- thermal ALD of Rh on Rh(211) from RhCp(CO)2, then O2, doses: 10 Pa for 2 s then 100 Pa for 10 s, with 5 s purges: a mean-field microkinetic model on RPBE//rev-vdW-DF2 (worse than guessing on published processes) (remark: this model missed its lab check; every site acts as a step edge in the model; the precursor already loosens a ligand as it lands; the model has no sink for the precursor's carbon, so any that stays limits growth; crowding rests on a rough rule; saturation is unsure, as dense layers rebuild the surface; self-limited growth; the outcome rests on a by-product's vapour pressure, which is very unsure) net per-cycle Rh growth at 400 °C 3.2 atoms/nm²